Within DFT-LDA, rock-salt CdSe is found to have a N(E) within ~0.4 eV of EF of 0.351 states/eV per atom.

Within HISS, a neutral Pt-on-Ga antisite (5-fold site) in Y2PtCu4Ga3 (P-4m2) (30-atom cell) is found to have a N(E) within ~0.4 eV of EF of 0.390 states/eV per atom.

Within r2SCAN+rVV10, Mg2IrZn2 (C2/c) is found to have a N(E) within ~0.4 eV of EF of 0.321 states/eV per atom.

The point defect Fe_Mn in VMoMn4 (F-43m) (1/16 substitution) was studied in HSE06 hybrid DFT, where its N(E) within ~0.4 eV of EF equals 0.811 states/eV per atom.

KBaTa2O6 (I4/mmm) was studied in GGA-PBEsol, where its N(E) within ~0.4 eV of EF equals 0.168 states/eV per atom.

Within HSE06 hybrid DFT, the point defect Si_Co⁰ in HfCoSi (P4/nmm) (supercell of 24 atoms) is found to have a N(E) within ~0.4 eV of EF of 0.364 states/eV per atom.

Within HSE06 hybrid DFT, the point defect Pt_Ga⁰ in CaPtGa (P-6m2) (supercell of 36 atoms) is found to have a N(E) within ~0.4 eV of EF of 0.434 states/eV per atom.

The point defect Pt_Rh (next to 1 P) in Rh2Ni2AsP (P4mm) (1/8 substitution) was studied in vdW-DF-C09, where its N(E) within ~0.4 eV of EF equals 0.296 states/eV per atom.